a-InGaZnO4, Zn atom (bonded to 4 O; 2.97 Å from the defect) at interstitial H (charge -1; as a hydroxyl; nearest metals Ga at 2.4 Å, Ga at 2.6 Å, Zn at 2.9 Å, In at 2.9 Å and Zn at 3.0 Å) by LAK on r²SCAN geometries (remark: such values missed their lab check; a learned potential made the glass; it may ionize in a larger cell; metals trap two of the electrons, and in HSE06 such forms are almost never as stable as charge +1; includes a lasting rearrangement of the glass) → quadrupole coupling C_Q of ⁶⁷Zn 27.8 MHz
gaseous RhMeCl⁺, triplet, cation of: chloro(methyl)rhodium by ωB97M-V//ωB97X-D3(BJ) (remark: the singlet is spin-contaminated, so the true gap is probably about twice this) → electronic energy of the singlet relative to the triplet 0.26 eV
reaction GaCl(NH2)⁺(g) → GaCl⁺(g) + NH2(g) by ωB97M-V//ωB97X-D3(BJ) (remark: not checked against measurements) → dissociation energy at 0 K 3.80 eV
amorphous In-Ga-Zn oxide (In:Ga:Zn = 3:1:2), O atom (bonded to 4 In; 3.37 Å from the defect) at an O vacancy holding one H (charge +1; as H on metal; the missing O was bonded to 3 In; nearest metals In at 2.0 Å, In at 2.0 Å, In at 2.2 Å, Ga at 3.5 Å and Zn at 3.7 Å) by HSE06 on r²SCAN geometries (remark: such values missed their lab check; a learned potential made the glass) → quadrupole coupling C_Q of ¹⁷O 3.70 MHz
cubic AlRu (Pm-3m), Pt incorporated on the Al sublattice by DFT (PBEsol) (remark: not checked against measurements) → formation energy relative to that of Pt's most stable site (extreme Ru-rich limit, where a native defect costs no energy) 0.97 eV, formation energy relative to that of Pt's most stable site (extreme Al-rich limit, where a native defect costs no energy) 3.24 eV, formation energy relative to that of Pt's most stable site (chemical potentials midway between their two extremes) 2.10 eV
hexagonal AlN (P6_3mc), non-dissociated basal ⟨a⟩ screw dislocation, Burgers vector 1/3⟨11-20⟩, line along ⟨11-20⟩, core structure: glide set, reconstructed with a double period, dipole array with cores 15 Å apart by HSE06 on r²SCAN geometries (remark: not checked against measurements) → line energy (core and elastic parts) 1.986 eV/Å
gaseous InMe(OH), name: hydroxo(methyl)indium by binary-encounter-Bethe (BEB) theory on Hartree-Fock orbitals with an ωB97M-V threshold (remark: not checked against measurements) → total electron-impact ionization cross section at 50 eV 8.29 Å², total electron-impact ionization cross section at 70 eV 8.91 Å², total electron-impact ionization cross section at 100 eV 8.83 Å², total electron-impact ionization cross section at 200 eV 7.32 Å², total electron-impact ionization cross section at 500 eV 4.52 Å², total electron-impact ionization cross section at 1000 eV 2.81 Å²
bare TiC(100) by RPBE on r²SCAN+rVV10 geometries → work function 4.20 eV
Σ29 (520)[001] symmetric tilt grain boundary in bcc Mo by r²SCAN + Landauer transport (remark: this method missed its lab check) → specific resistance 1.03 fΩ m², mean electron reflection probability 55.7 %, Landauer conductance per area 0.5412 ×10¹⁵ S/m²
superlattice intrinsic stacking fault on (1 1 1) with displacement vector 1/3[-1 -1 2] in L12 Al3Lu by DFT (PBEsol) (remark: not checked against measurements) → stacking fault energy 0.171 J/m²
F on O's site in amorphous Ga-Zn oxide (Ga:Zn = 5:1), at an O site originally bonded to Ga at 1.85 Å, Ga at 1.85 Å, Ga at 1.89 Å, Fermi level at the conduction band minimum, against ½F2 and ½O2 by HISS (remark: a learned potential made the glass; not checked against measurements; one site in one model; a lower form of another sort isn't counted) → formation energy (charge +1) 1.21 eV
N(CH3)2(ads) on CoAl(110), mixed Al–Co termination, 0.91 nm² cell by rev-vdW-DF2 (remark: not checked against measurements; the program warned about an electronic state) → mean formation energy per adsorbate (5.5 per nm², against CH4(g), NH3(g) and H2(g)) 1.76 eV